| formula | space group | system | observed | method | remark | result |
|---|---|---|---|---|---|---|
| NbTa6N7 | Pm | Ti at the Ta position (TiTa) (site 2 of 3), 1 out of 12 | - | r²SCAN | - | unit-cell parameter a 5.084 Å; unit-cell edge length b 2.871 Å; lattice constant c 10.59 Å; avg. dopant–NN distance (6 neighbors) 2.218 Å; change in cell volume per atom -0.645 % |
| Zn4CdS3Se2 | I-4m2 | - | - | GGA-PBEsol | - | theoretical band gap 1.29 eV |
| MnKCO3F | P-6c2 | neutral O vacancy defect (VO), 42-atom supercell | - | GW (G0W0 from r2SCAN) | not the ground state | theoretical largest energy gap near the Fermi level 4.877 eV; theoretical electronic gap between occupied and empty levels 4.877 eV |
| Sn3Ge13 | Cm | neutral Sn vacancy (site 2 of 3), 32-atom cell | - | LDA | - | theoretical electronic gap between occupied and empty levels 0.000 eV |
| Sr2PbO4-type SnCd2O4 | - | C at the O position (CO) (5-fold site), 1 out of 16 | - | LDA | - | cell spin magnetic moment 2.062 μ_B; maximum site-projected spin moment 0.397 μ_B |
| Pd2Si | P31m | Al at the Pd position (AlPd) (4-fold site), 1 out of 18 | - | rev-vdW-DF2 | - | density of states N(E) averaged over approximately EF ± 0.4 eV 0.206 states/eV per atom |
| Mo5W7 | C2/m | - | - | r²SCAN | - | density of states N(E) averaged over approximately EF ± 0.4 eV 0.495 states/eV per atom |
| SiC2N4 | Pn-3m | - | - | GGA-PBEsol | - | theoretical band gap 4.22 eV |
| Ni2Pd5 | I4/mmm | - | - | GGA-PBEsol | - | unit-cell parameter a 2.697 Å; lattice constant c 25.84 Å; mass per unit volume 11.47 g cm⁻³; average nearest-neighbor distance 2.579 Å; smallest interatomic separation 2.398 Å |
| IrTiGe | P-62c | Nb at the Ti position (NbTi), 1 out of 12 | - | GGA-PBEsol | - | density of states N(E) averaged over approximately EF ± 0.4 eV 0.457 states/eV per atom |
| Ni4Co2FeMn | P4/mmm | Pt at the Co position (PtCo) (next to 4 Mn and 8 Ni), 1 out of 8 | - | MS0 | - | density of states N(E) averaged over approximately EF ± 0.4 eV 0.524 states/eV per atom; spin polarization near the Fermi level -26.14 %; cell spin magnetic moment 49.14 μ_B; maximum site-projected spin moment 3.454 μ_B |
| Ag2CaSe2 | P-3m1 | - | - | GGA-PBEsol | - | directionally averaged hole effective mass (harmonic mean) 0.196 m₀; modulus of rigidity (Hill average) 24.09 GPa; VRH Young's modulus 63.90 GPa; elastic tensor component C11 96.55 GPa; elastic tensor component C12 48.69 GPa |
| PtNbGe(010) surface | P21/m | 7.8 Å thick | - | HSE03 | doubtful: it includes the strain energy of another functional's geometry | surface energy γ 1.95 J m⁻² |
| Fr2Na3Br5 | C2/m | neutral H interstitial, 30-atom cell | - | HSE | - | theoretical largest energy gap near the Fermi level 3.450 eV; theoretical electronic gap between occupied and empty levels 3.450 eV; cell spin magnetic moment 1 μ_B; maximum site-projected spin moment 0.754 μ_B |
| Al6Co3RhRu2 | P1 | Mn at the Co position (MnCo) (site 1 of 3), 1 out of 9 | - | r2SCAN+rVV10 | doubtful | spin polarization near the Fermi level -10.34 %; cell spin magnetic moment 3.734 μ_B; maximum site-projected spin moment 3.408 μ_B |
| ordered HgS0.25Te0.75 | Cm | - | - | LDA | - | theoretical band gap 0.00 eV |
| GaZr3O | Cmcm | - | - | GGA-PBEsol | - | average volume per atom 16.5 Å³ per atom |
| AlZn4Au3Ba2 | P-4m2 | neutral Zn vacancy defect (VZn) (site 2 of 3), 40-atom supercell | - | r2SCAN+SOC | - | density of states N(E) averaged over approximately EF ± 0.4 eV 0.461 states/eV per atom |
| MgCo2BiO6 | R3 | neutral Co-on-Mg antisite, 40-atom cell, from the pure elements | - | MS-PBEl | doubtful: it includes the strain energy of another functional's geometry | E_f 3.97 eV |
| Mo7W5 | C2/m | - | - | HSE | - | theoretical band gap 0.00 eV |
| WMo2SnS8 | P-6m2 | neutral S vacancy (site 1 of 4), 48-atom cell | - | PBEsol+DMFT | - | highest long-lived on-site d-electron moment in the paramagnetic (PM) phase 0.065 μ_B; largest instantaneous d-electron local moment 1.739 μ_B |
| AgPdSr2 | - | (110)-oriented film, thickness of about 13 Å, with substitution of the outermost Ag by Li | - | GGA-PBEsol | - | work function φ 2.65 eV |
| Au2Pt2Mg7 | Imm2 | - | - | vdW-DF3-opt2 | doubtful: it includes the strain energy of another functional's geometry | formation energy -0.62 eV atom⁻¹ |
| PdIn | Pm-3m | Rh substituting for In, 25% Rh | - | GGA-PBEsol | - | density of states N(E) averaged over approximately EF ± 0.4 eV 0.658 states/eV per atom |
| In3BiTe6 | - | neutral In vacancy defect (VIn) (5-fold site) in a sheet, 40-atom supercell | - | HSE | - | theoretical electronic gap between occupied and empty levels 0.000 eV |
| Al2In3NP4 | Cm | - | - | GGA-PBEsol | - | polycrystalline transverse sound velocity 3.064 km s⁻¹; Debye temperature ΘD from the average sound velocity 369.6 K |
| A15 Mo3Ge | Pm-3n | Zr at the Mo position (ZrMo), 1 out of 24 | - | r2SCAN+SOC | - | energy of substitution -0.52 eV |
| tetragonal perovskite HfSrO3 | - | Ta at the Hf position (TaHf), 25% Ta doping | undoped HfSrO3 (cubic perovskite, Pm-3m): band gap 6.1 eV | HSE | doubtful: the cells may be in different spin or electronic states, so their differences needn't come from the stated change | theoretical largest energy gap near the Fermi level 4.823 eV |
| Zr3SSe5 | P3m1 | Sn at the Zr position (SnZr) (site 1 of 3), 1 out of 12 | - | HSE06+D3(BJ) | doubtful: it includes the strain energy of another functional's geometry | energy of substitution 4.08 eV |
| Rh3Ir4(101) surface | I4/mmm | 8.0 Å thick | - | LDA | doubtful: it includes the strain energy of another functional's geometry | surface energy γ 3.66 J m⁻² |
| AgAlSiS4 | I-4 | - | - | revTPSS | - | theoretical largest energy gap near the Fermi level 3.032 eV; theoretical electronic gap between occupied and empty levels 3.032 eV |
| TiNbCo5Al | P4/mmm | neutral Nb vacancy, 32-atom cell | - | r²SCAN | - | density of states N(E) averaged over approximately EF ± 0.4 eV 0.667 states/eV per atom; spin polarization near the Fermi level -29.26 %; cell spin magnetic moment 9.718 μ_B; maximum site-projected spin moment 1.722 μ_B |